Relaxed structures from a DFT study of Mo substituting for Sc at the Σ5 (310)[001] symmetric tilt grain boundary in L12 Al3Sc

They can include metastable forms and reference structures, such as a clean host or a free molecule. Learned potentials proposed many of the starting structures, and made any amorphous part.

A bicrystal and its third vector (Al132MoSc43), relaxed in r2SCAN:
176
Lattice="8.1732 0 0 4.0866 12.923 -0.0138 0 -0.0311 29.0946" pbc="T T T"
Al 3.064 8.679 0.647
Al 7.15 8.681 0.648
Al 3.064 2.187 0.864
Al 7.151 2.185 0.866
Al 1.021 0.28 1.244
Al 5.107 0.28 1.244
Al 5.108 6.667 1.207
Al 9.193 6.667 1.207
Al 3.064 4.719 1.859
Al 7.15 4.72 1.859
Sc 7.151 11.262 1.944
Sc 11.237 11.262 1.944
Al 5.108 9.309 2.429
Al 9.193 9.309 2.429
Al 1.02 2.927 2.502
Al 5.108 2.927 2.502
Sc 3.064 7.356 3.211
Sc 7.151 7.359 3.215
Al 3.064 0.921 3.25
Al 7.15 0.921 3.251
Al 5.106 11.908 3.848
Al 9.195 11.908 3.848
Al 5.108 5.434 3.853
Al 9.193 5.434 3.853
Sc 3.064 3.524 4.532
Sc 7.15 3.525 4.533
Al 7.151 9.946 4.49
Al 11.237 9.947 4.486
Al 1.02 1.568 5.146
Al 5.108 1.568 5.146
Al 5.106 8.02 5.143
Al 9.195 8.02 5.143
Al 3.064 6.09 5.811
Al 7.151 6.091 5.809
Sc 7.15 12.544 5.789
Sc 11.237 12.544 5.786
Al 5.108 10.598 6.433
Al 9.192 10.598 6.433
Al 5.105 4.159 6.467
Al 9.196 4.159 6.467
Al 3.064 2.208 7.106
Al 7.15 2.213 7.099
Sc 3.064 8.66 7.093
Sc 7.15 8.662 7.117
Al 1.024 0.265 7.719
Al 5.104 0.265 7.719
Al 5.106 6.736 7.745
Al 9.195 6.736 7.745
Sc 3.064 4.807 8.42
Sc 7.15 4.806 8.417
Al 7.15 11.24 8.362
Al 11.237 11.232 8.366
Al 1.022 2.848 9.046
Al 5.105 2.848 9.046
Al 5.075 9.302 9.047
Al 9.226 9.302 9.047
Sc 7.15 0.887 9.633
Sc 3.064 0.871 9.666
Al 7.151 7.366 9.722
Al 3.064 7.431 9.766
Al 5.102 5.479 10.343
Al 9.199 5.479 10.343
Al 5.085 11.871 10.276
Al 9.216 11.871 10.276
Mo 11.237 10.03 10.795
Sc 7.15 9.935 10.89
Al 3.064 3.423 10.986
Al 7.15 3.433 10.982
Al 1.013 1.497 11.614
Al 5.115 1.497 11.614
Al 5.024 8.106 11.737
Al 9.277 8.106 11.737
Al 11.237 12.458 12.221
Sc 3.064 5.977 12.343
Sc 7.151 6.037 12.313
Al 7.15 12.42 12.297
Al 5.117 4.023 12.657
Al 9.184 4.022 12.657
Al 5.037 10.615 12.711
Al 9.264 10.615 12.711
Sc 3.064 2.165 13.731
Sc 7.15 2.21 13.766
Al 0.987 0.127 13.961
Al 5.14 0.127 13.961
Al 5.101 6.77 14.141
Al 9.2 6.77 14.141
Sc 3.064 8.872 14.105
Sc 7.15 8.929 14.074
Al 5.096 4.196 15.189
Al 9.204 4.196 15.189
Al 5.08 10.682 15.377
Al 9.221 10.682 15.377
Al 3.064 6.206 15.739
Al 7.15 6.198 15.721
Al 7.15 12.548 15.722
Al 11.237 12.591 15.781
Al 5.108 8.156 16.392
Al 9.193 8.156 16.392
Sc 1.03 1.593 16.464
Sc 5.098 1.593 16.464
Al 3.064 3.556 16.966
Al 7.15 3.553 16.953
Al 7.15 9.943 17.022
Al 11.237 9.944 17.038
Sc 5.111 5.51 17.747
Sc 9.19 5.51 17.747
Al 5.112 11.938 17.776
Al 9.188 11.938 17.776
Al 3.064 0.956 18.376
Al 7.15 0.954 18.37
Al 3.064 7.432 18.385
Al 7.15 7.437 18.383
Al 1.017 2.913 19.013
Al 5.11 2.913 19.013
Sc 5.109 9.345 19.066
Sc 9.191 9.345 19.066
Al 3.064 4.847 19.673
Al 7.15 4.85 19.675
Al 7.15 11.297 19.68
Al 11.237 11.3 19.674
Sc 1.02 0.317 20.31
Sc 5.107 0.317 20.31
Al 5.107 6.782 20.34
Al 9.194 6.782 20.34
Al 3.064 2.265 20.955
Al 7.151 2.265 20.958
Al 3.064 8.711 20.997
Al 7.15 8.711 20.998
Sc 5.108 4.207 21.631
Sc 9.193 4.207 21.631
Al 5.107 10.659 21.636
Al 9.194 10.659 21.636
Al 3.064 6.142 22.269
Al 7.15 6.142 22.27
Al 7.151 12.595 22.257
Al 11.237 12.596 22.256
Al 1.022 1.619 22.894
Al 5.105 1.619 22.894
Sc 5.107 8.078 22.947
Sc 9.194 8.078 22.947
Al 3.064 3.572 23.569
Al 7.15 3.571 23.568
Al 7.15 10.018 23.591
Al 11.237 10.018 23.59
Sc 5.107 11.972 24.198
Sc 9.194 11.972 24.198
Al 5.108 5.506 24.267
Al 9.193 5.506 24.267
Al 3.064 0.967 24.823
Al 7.15 0.966 24.823
Al 3.064 7.398 24.885
Al 7.15 7.397 24.885
Sc 1.02 2.908 25.434
Sc 5.107 2.908 25.434
Al 5.107 9.427 25.537
Al 9.194 9.427 25.537
Al 7.151 11.346 26.173
Al 11.237 11.346 26.172
Al 3.064 4.803 26.287
Al 7.15 4.804 26.285
Al 1.021 0.386 26.842
Al 5.107 0.386 26.842
Sc 5.107 6.842 26.889
Sc 9.194 6.842 26.889
Al 3.064 8.829 27.21
Al 7.15 8.829 27.209
Al 3.064 2.198 27.313
Al 7.15 2.198 27.313
Sc 5.108 10.635 28.32
Sc 9.193 10.635 28.32
Al 7.15 12.678 28.551
Al 11.237 12.677 28.55
Sc 5.108 3.931 28.666
Sc 9.193 3.931 28.666
Al 3.064 6.062 28.712
Al 7.151 6.062 28.712
